La/Nb co-substituted Pca2₁ HfO2 (La on 6.25% of cation sites, Nb on 6.25% of cation sites), stress-free, one quasi-random Hf28La2Nb2O64 cell, single domain, axis 1 the long one and 3 along the polarization as counted from fluorite; DFT (PBEsol) (remark: not checked against measurements); 33 component of the piezoelectric strain tensor d: -2.6 pm/V; 31 component of the piezoelectric strain tensor d: -3.8 pm/V; 32 component of the piezoelectric strain tensor d: -1.5 pm/V; 15 component of the piezoelectric strain tensor d: -3.1 pm/V; 24 component of the piezoelectric strain tensor d: 8.7 pm/V; thin-film piezoelectric coefficient d33,f along c, substrate-clamped: -4.27 pm/V
CH3CH2CH on β-Mo2N(001) with both Mo and N atoms in the terminating layer; rev-vdW-DF2; minimum bond length from adsorbed-species carbon to surface molybdenum: 2.27 angstrom; minimum bond length from adsorbed-species hydrogen to surface molybdenum: 1.94 angstrom; largest C-H bond length inside the adsorbate: 1.23 angstrom; r(C–C) within the adsorbate: 1.53 angstrom
individual Cu atom on the (0001) surface of Ru; transition-state theory on PBEsol with r2SCAN+rVV10's prefactor (remark: the same calculation in r2SCAN+rVV10 missed its lab check on barriers; only a scale, as the barrier is under 3 kT); surface-diffusion hop rate per path, lowest-barrier direction, 250 °C: 1.2e+11 s⁻¹; surface-diffusion hop rate per path, lowest-barrier direction, 400 °C: 2.2e+11 s⁻¹
4H-SiC [P63mc], native carbon interstitial neighboring a boron-for-silicon substitution (C_i–B_Si), 4H polytype, charge +1, Cs symmetry; HSE06 at r2SCAN's lattice; smallest bond length r(B–C) at the defect centre: 1.459 angstrom